Computed values

With r²SCAN, for the best-conducting or the mean polarisation, we obtain for Hf3Si (space group P42/n, No. 86) (remark: above a zero of ε1 at 1.12 eV that is too damped to count) a lowest plasmon resonance energy (max-conductivity or avg. polarization) of 18.04 eV.
With r²SCAN, for the best-conducting or the mean polarisation, we obtain for Cr4Ga2CN (space group P-3m1, No. 164) (remark: above a zero of ε1 at 0.41 eV that is too damped to count) a lowest plasmon resonance energy (max-conductivity or avg. polarization) of 13.67 eV.
With r²SCAN, for the best-conducting or the mean polarisation, we obtain for CoTi4Se8 (space group C2/m) (wavelength: 633, thickness: 10) (remark: above a zero of ε1 at 0.44 eV that is too damped to count) a lowest plasmon resonance energy (max-conductivity or avg. polarization) of 19.99 eV.
Calculations on BiCo2O6 (space group P-31m) with r²SCAN, for the best-conducting or the mean polarisation (remark: above a zero of ε1 at 1.70 eV that is too damped to count) yield a lowest plasmon resonance energy (max-conductivity or avg. polarization) of 8.27 eV.
Calculations on NiGaSn (space group F-43m) with r²SCAN, for the best-conducting or the mean polarisation (remark: above a zero of ε1 at 1.72 eV that is too damped to count) yield a lowest plasmon resonance energy (max-conductivity or avg. polarization) of 14.85 eV.
Calculations on Ta5W3 (space group P4/mmm, No. 123) with r²SCAN+rVV10, for the best-conducting or the mean polarisation (remark: above a zero of ε1 at 1.70 eV that is too damped to count) yield a lowest plasmon resonance energy (max-conductivity or avg. polarization) of 23.66 eV.
With r²SCAN, for the best-conducting or the mean polarisation, we obtain for Sc4SbTe3 (space group I4/mmm, No. 139) (remark: above a zero of ε1 at 1.47 eV that is too damped to count) a lowest plasmon resonance energy (max-conductivity or avg. polarization) of 16.56 eV.
With r²SCAN, for the best-conducting or the mean polarisation, we obtain for MgZr3N (space group Pm-3m, No. 221) (remark: above a zero of ε1 at 0.58 eV that is too damped to count) a lowest plasmon resonance energy (max-conductivity or avg. polarization) of 13.16 eV.
With r²SCAN, for the best-conducting or the mean polarisation, we obtain for CoPbGe (space group F-43m, No. 216) (remark: above a zero of ε1 at 0.94 eV that is too damped to count) a lowest plasmon resonance energy (max-conductivity or avg. polarization) of 15.07 eV.
Calculations on AuSb (space group Fm-3m) (wavelength: 633, thickness: 10) with r²SCAN, for the best-conducting or the mean polarisation yield a lowest plasmon resonance energy (max-conductivity or avg. polarization) of 9.61 eV.
Calculations on Ba5Al9 (space group R-3m) with r²SCAN, for the best-conducting or the mean polarisation (remark: above a zero of ε1 at 1.17 eV that is too damped to count) yield a lowest plasmon resonance energy (max-conductivity or avg. polarization) of 10.73 eV.
Calculations on V3Te (space group Pm-3n) (wavelength: 790, thickness: 10) with r²SCAN, for the best-conducting or the mean polarisation (remark: above a zero of ε1 at 0.65 eV that is too damped to count) yield a lowest plasmon resonance energy (max-conductivity or avg. polarization) of 20.97 eV.
Calculations on NaCl-type HgTe with r²SCAN+rVV10, for the best-conducting or the mean polarisation yield a lowest plasmon resonance energy (max-conductivity or avg. polarization) of 1.37 eV.
With r²SCAN, for the best-conducting or the mean polarisation, we obtain for ScIrGe (space group Pnma, No. 62) (remark: above a zero of ε1 at 0.35 eV that is too damped to count) a lowest plasmon resonance energy (max-conductivity or avg. polarization) of 19.67 eV.
Calculations on Fe3CoAl4 (space group I4/mmm, No. 139) with r²SCAN, for the best-conducting or the mean polarisation (remark: above a zero of ε1 at 0.50 eV that is too damped to count) yield a lowest plasmon resonance energy (max-conductivity or avg. polarization) of 19.10 eV.
Calculations on Zr3C2S (space group P63/mmc, No. 194) with r²SCAN, for the best-conducting or the mean polarisation (remark: above a zero of ε1 at 2.27 eV that is too damped to count) yield a lowest plasmon resonance energy (max-conductivity or avg. polarization) of 20.42 eV.
Calculations on HfNbN2 (space group P4/mmm, No. 123) with r²SCAN, for the best-conducting or the mean polarisation (remark: above a zero of ε1 at 3.69 eV that is too damped to count) yield a lowest plasmon resonance energy (max-conductivity or avg. polarization) of 16.41 eV.
With r²SCAN+rVV10, for the best-conducting or the mean polarisation, we obtain for Ni4InSb (space group P-6m2, No. 187) (remark: above a zero of ε1 at 2.35 eV that is too damped to count) a lowest plasmon resonance energy (max-conductivity or avg. polarization) of 14.53 eV.
With PBEsol, for the best-conducting or the mean polarisation, we obtain for ZrNbC2 (space group R-3m, No. 166) (wavelength: 633, thickness: 10) (remark: above a zero of ε1 at 1.63 eV that is too damped to count) a lowest plasmon resonance energy (max-conductivity or avg. polarization) of 16.52 eV.
With r²SCAN, for the best-conducting or the mean polarisation, we obtain for MgZr2N3 (space group Pnma, No. 62) a lowest plasmon resonance energy (max-conductivity or avg. polarization) of 2.19 eV.
With r²SCAN, for the best-conducting or the mean polarisation, we obtain for Hf2FeAl3 (space group R-3m, No. 166) (wavelength: 633, thickness: 10) (remark: above a zero of ε1 at 1.18 eV that is too damped to count) a lowest plasmon resonance energy (max-conductivity or avg. polarization) of 18.04 eV.
With r²SCAN, for the best-conducting or the mean polarisation, we obtain for Rh5Ge3 (space group Pbam, No. 55) (remark: above a zero of ε1 at 0.53 eV that is too damped to count) a lowest plasmon resonance energy (max-conductivity or avg. polarization) of 20.93 eV.
Calculations on YNi2B2C (space group I4/mmm, No. 139) with r²SCAN, for the best-conducting or the mean polarisation (remark: above a zero of ε1 at 2.30 eV that is too damped to count) yield a lowest plasmon resonance energy (max-conductivity or avg. polarization) of 15.92 eV.
With r²SCAN, for the best-conducting or the mean polarisation, we obtain for TaB (space group Cmcm) (remark: above a zero of ε1 at 2.73 eV that is too damped to count) a lowest plasmon resonance energy (max-conductivity or avg. polarization) of 23.25 eV.
With r²SCAN, for the best-conducting or the mean polarisation, we obtain for Ni3Cu5 (space group R-3m, No. 166) (remark: above a zero of ε1 at 4.79 eV that is too damped to count) a lowest plasmon resonance energy (max-conductivity or avg. polarization) of 10.72 eV.
Calculations on Co2TiSi (space group Fm-3m) with r²SCAN, for the best-conducting or the mean polarisation (remark: above a zero of ε1 at 0.62 eV that is too damped to count) yield a lowest plasmon resonance energy (max-conductivity or avg. polarization) of 20.33 eV.
Calculations on ScAl2Ge2 (space group P-3m1, No. 164) (wavelength: 633, thickness: 10) with r²SCAN, for the best-conducting or the mean polarisation (remark: above a zero of ε1 at 1.27 eV that is too damped to count) yield a lowest plasmon resonance energy (max-conductivity or avg. polarization) of 15.84 eV.
With r²SCAN, for the best-conducting or the mean polarisation, we obtain for NbW (space group Cmmm, No. 65) (remark: above a zero of ε1 at 3.78 eV that is too damped to count) a lowest plasmon resonance energy (max-conductivity or avg. polarization) of 10.60 eV.
Calculations on Co5Ni3Al18 (space group Cm, No. 8) with r²SCAN, for the best-conducting or the mean polarisation (remark: above a zero of ε1 at 0.93 eV that is too damped to count) yield a lowest plasmon resonance energy (max-conductivity or avg. polarization) of 17.87 eV.
With r²SCAN, for the best-conducting or the mean polarisation, we obtain for Ti5NbC3 (space group C2/m, No. 12) (remark: above a zero of ε1 at 1.43 eV that is too damped to count) a lowest plasmon resonance energy (max-conductivity or avg. polarization) of 16.79 eV.
With r²SCAN+rVV10, for the best-conducting or the mean polarisation, we obtain for WRu3 (space group P-6m2, No. 187) (remark: above a zero of ε1 at 1.18 eV that is too damped to count) a lowest plasmon resonance energy (max-conductivity or avg. polarization) of 10.96 eV.
Calculations on Li2Cu3Ge (space group R-3m, No. 166) with r²SCAN, for the best-conducting or the mean polarisation yield a lowest plasmon resonance energy (max-conductivity or avg. polarization) of 12.98 eV.